DFT results

We ran r²SCAN on magnesium tantalate (space group P321, No. 150) (remark: signs depend on the cell's orientation) and found that its ionic contribution to the Pockels coefficient r41 is 0.81 pm/V and its ionic contribution to the Pockels coefficient r11 is 0.72 pm/V. We ran r2SCAN and r2SCAN+rVV10 on LaY2ScSe6 (space group R3, No. 146) (remark: signs depend on the cell's orientation) and found that its ionic contribution to the Pockels coefficient r13 is 0.91 pm/V, its ionic contribution to the Pockels coefficient r22 is 0.72 pm/V, its ionic contribution to the Pockels coefficient r11 is -0.65 pm/V, its ionic contribution to the Pockels coefficient r33 is 0.35 pm/V, its ionic contribution to the Pockels coefficient r51 is 0.17 pm/V and its ionic contribution to the Pockels coefficient r41 is -0.04 pm/V.